{"compound": "Rb2SmInI6", "space_group": "R3", "method": "r²SCAN+rVV10", "nearest-neighbour Sm–I distance [angstrom]": 3.07, "nearest-neighbour In–I distance [angstrom]": 3.34, "nearest-neighbour Rb–I distance [angstrom]": 3.62}
{"compound": "TiNi9Sn2", "space_group": "P4/mmm, No. 123", "method": "DFT-r2SCAN", "compression modulus [GPa]": 195}
{"compound": "Ba8IrPt2Au", "space_group": "Cmmm, No. 65", "method": "DFT-r2SCAN", "orbital-resolved DOS at E_F for Ba 5d (eV⁻¹ per Ba atom)": 0.32, "orbital-resolved DOS at E_F for Ir 5d (eV⁻¹ per Ir atom)": 0.088, "orbital-resolved DOS at E_F for Pt 5d (eV⁻¹ per Pt atom)": 0.033, "orbital-resolved DOS at E_F for Au 5d (eV⁻¹ per Au atom)": 0.010}
{"compound": "Ba9Nb2O(CN2)N8", "space_group": "P-1, No. 2", "method": "DFT-r2SCAN", "heat of formation [eV atom⁻¹]": -1.24}
{"compound": "C3H6ClN3O4", "space_group": "Cmc21", "method": "r²SCAN+rVV10", "mean Bader atomic volume of carbon [Å³]": 7.3, "mean Bader atomic volume of hydrogen [Å³]": 4.5, "mean Bader atomic volume of oxygen [Å³]": 15.0, "mean Bader atomic volume of nitrogen [Å³]": 7.5, "mean Bader atomic volume of chlorine [Å³]": 32.6}
{"compound": "NiRu4Ir5", "space_group": "P4/mmm, No. 123", "method": "DFT-r2SCAN", "heat of formation [eV atom⁻¹]": -0.02}
{"compound": "La5AuGe2", "space_group": "I4/mcm", "method": "DFT-r2SCAN", "calculated E_gap with SO coupling [eV]": 0.00}
{"compound": "V5MoSb2", "space_group": "P-4m2", "method": "DFT-r2SCAN", "450 nm reflectance [%]": 61, "550 nm reflectance [%]": 61, "633 nm reflectance [%]": 64, "650 nm reflectance [%]": 64}